First-principles data

formula; case; theory; remark; W 4f7/2 CLS in the initial-state approximation, relative to W bonded to 6 F in an isolated WF6 molecule [eV]
(0001)-oriented hexagonal La2O3 with a hydroxylated surface carrying 10.0 OH sites per nm²; "W atom (in F5W; bonded to 5 F, and to 2 O of the surface) of the adsorbed product of the step O-H* + WF6 → O-WF5* + HF, coverage 0.83 per nm²"; r2SCAN ΔSCF on r2SCAN+rVV10 geometries; "not checked against measurements; one of several forms of this termination; the surface is metastable, as it has a lower form; the product may have lower forms; less sure for a transition metal in a compound"; -4.25